Calculated properties

Q: What does transition-state theory on RPBE give for a single adatom of Mn at a step of type A (square microfacet) on Ni(111) (remark: the same calculation in r2SCAN+rVV10 missed its lab check on barriers)?
A: The rate per path of descending the step by a hop (25 °C) is 4900 s⁻¹, the rate per path of descending the step by a hop (100 °C) is 260000 s⁻¹, the rate per path of descending the step by a hop (250 °C) is 2.3e+07 s⁻¹ and the rate per path of descending the step by a hop (400 °C) is 2.8e+08 s⁻¹.

Task: estimate the transition-state theory on r²SCAN+rVV10 result for Ag/Os(0001) (single adatom, B step, triangular microfacet) (remark: this method missed its lab check on barriers).
Answer: rate per path of descending the step by a hop (25 °C) 27000 s⁻¹, rate per path of descending the step by a hop (100 °C) 930000 s⁻¹, rate per path of descending the step by a hop (250 °C) 5.2e+07 s⁻¹ and rate per path of descending the step by a hop (400 °C) 4.8e+08 s⁻¹